Simulation summary

Q: What does DFT-PBEsol give for Ga$_3$PAsSb in Cm, no. 8?
A: The average Ga-site bond length (4 nearest neighbors) is 2.486 angstrom.

Task: estimate the DFT-PBE result for Ga4AsPSb2 in Pm.
Answer: average Ga-site bond length (4 nearest neighbors) 2.568 angstrom